Simulation summary

## Mg2Sr3P4 (space group C2/m), under biaxial strain of +2% in the (100) plane
PET-OMat-S (machine-learned potential) results
elastic strain energy: 6.309 meV atom⁻¹
average in-plane stress (σ_xx + σ_yy)/2 (tensile > 0): 1.965 GPa

## CdNi6Ta (space group P4/mmm), under biaxial strain of -2% in the (001) plane
SevenNet-l3i5 (machine-learned potential) results
elastic strain energy: 7.923 meV atom⁻¹
average in-plane stress (σ_xx + σ_yy)/2 (tensile > 0): -5.246 GPa

## AlCu2Ag (space group Pm), under uniaxial strain of +2.4% in the [010] direction, other dimensions fixed
DFT-PBEsol results
remark: doubtful
elastic strain energy: 4.177 meV atom⁻¹

## AlGaPAs (space group Pmm2), under biaxial strain of -3% in the (001) plane
PET-MAD-S 1.6 (machine-learned potential) results
elastic strain energy: 14.93 meV atom⁻¹
average in-plane stress (σ_xx + σ_yy)/2 (tensile > 0): -3.815 GPa

## Zn6Au8TiHf (space group Cmmm), under uniaxial strain of +2.4% in the [100] direction, other dimensions fixed
MACE-MPA-0 (machine-learned potential) results
elastic strain energy: 3.738 meV atom⁻¹
uniaxial stress σ (positive in tension): 2.860 GPa

## PtCu3Ag3 (space group Cmcm), under biaxial strain of +0.5% in the (100) plane
EAM (force field) results
elastic strain energy: 0.230 meV atom⁻¹
average in-plane stress (σ_xx + σ_yy)/2 (tensile > 0): 0.503 GPa

## Cd4SeTeS2 (space group Amm2), under biaxial strain of -0.8% in the (100) plane
PET-OMat-S+D3(BJ) (machine-learned potential) results
elastic strain energy: 0.847 meV atom⁻¹
average in-plane stress (σ_xx + σ_yy)/2 (tensile > 0): -0.591 GPa

## thoreaulite (SnTa2O6), under uniaxial strain of +2% in the [010] direction, other dimensions fixed
DFT-r2SCAN results
elastic strain energy: 3.484 meV atom⁻¹
uniaxial stress σ (positive in tension): 4.267 GPa